Simulation summary

Formula	Space group	Case	Method	Remark	Result
CoLaP	I4₁md, #109	biaxial ε∥ = +1.6%, (001) plane	HSE06	without LO-TO splitting	ω_max(Γ) 307 cm⁻¹
AgPdY₂	P4/mmm, #123	-	HSE03	-	softest optical mode frequency at q = 0 (negative if unstable) 80.29 cm⁻¹